Simulation summary

At the hybrid DFT (HSE06) level, Na₂CoFeF₈ (space group Cmmm, No. 65) shows a highest Fe on-site moment magnitude within atom-centered spheres of 4.07 Bohr magnetons, a highest Co on-site moment magnitude within atom-centered spheres of 3.14 Bohr magnetons and a highest F on-site moment magnitude within atom-centered spheres of 0.16 Bohr magnetons.
At the hybrid DFT (HSE06) level, NaCr(CO₃)₂ (space group R3̄, No. 148) shows a highest Cr on-site moment magnitude within atom-centered spheres of 2.49 Bohr magnetons.
According to hybrid DFT (HSE06), NaBiCu2F8 (space group I422) has a highest Cu on-site moment magnitude within atom-centered spheres of 0.81 Bohr magnetons.
According to hybrid DFT (HSE06), CaNbO₃ (space group R3̄c, No. 167) has a highest Nb on-site moment magnitude within atom-centered spheres of 0.47 Bohr magnetons.
According to hybrid DFT (HSE06), La₄Mn₅Si₄O₂₂ (space group C2/m, No. 12) has a highest Mn on-site moment magnitude within atom-centered spheres of 4.24 Bohr magnetons.
According to hybrid DFT (HSE06), cubic double perovskite La₂CoFeO₆ has a highest Fe on-site moment magnitude within atom-centered spheres of 3.94 Bohr magnetons.
At the hybrid DFT (HSE06) level, Rb3Mn2Br5Cl2 (space group I4/mmm) shows a highest Mn on-site moment magnitude within atom-centered spheres of 4.42 Bohr magnetons.
At the hybrid DFT (HSE06) level, AgMg₂WO₆ (space group P1, No. 1) shows a highest Ag on-site moment magnitude within atom-centered spheres of 0.45 Bohr magnetons and a highest O on-site moment magnitude within atom-centered spheres of 0.21 Bohr magnetons.